[revPBE+D3] Be2Zn3SeTe4 (No. 44): V/N = 25 Å³/atom